We ran PBE on HfZrTi2O8 [Pm, no. 6] (remark: doubtful: the cell and its end members may not have kept one structure) and found that its ΔH_mix relative to ZrTiO4 (Pmn21) and HfTiO4 (Pmn21) is 0.356 meV per atom.